InGaZnO$_4$ quenched into the amorphous state at 3 K ps⁻¹, In atom (bonded to 5 O; 2.51 Å from the defect) at an O vacancy holding two H (charge 0; as two H on metals; the missing O was bonded to 1 In, 1 Ga and 2 Zn; nearest metals Ga at 1.9 Å, Zn at 2.2 Å, In at 2.4 Å, Zn at 2.5 Å and Ga at 3.5 Å) / HSE06 on r2SCAN geometries (remark: such values missed their lab check, which had only other elements; a learned potential made the glass) / ¹¹⁵In NMR quadrupolar coupling parameter C_Q: -206 MHz